DFT results

[HSE06] rhombohedral barium metatitanate: theoretical E_gap = 4.0 eV [expt.: BaTiO3 (tetragonal, P4mm): band gap 3.2 eV]
[HSE06] Ru2O3F3 (No. 148): theoretical E_gap = 1.1 eV
[r²SCAN] YCu4Al (No. 65): theoretical E_gap = 0.0 eV
[HSE06] Mn2P4O13 (P21/c): theoretical E_gap = 3.4 eV
[HSE06] RbKIn2O2 (No. 8): theoretical E_gap = 1.0 eV
[HSE06] Li2CdI4 (No. 82): theoretical E_gap = 4.0 eV
[GW (G0W0 from r2SCAN)] In2Ti2O7 (No. 12): theoretical E_gap = 5.2 eV
[HSE06] CdCl2-type CdBr2 (R-3m): theoretical E_gap = 4.0 eV [expt.: band gap 4.5 eV]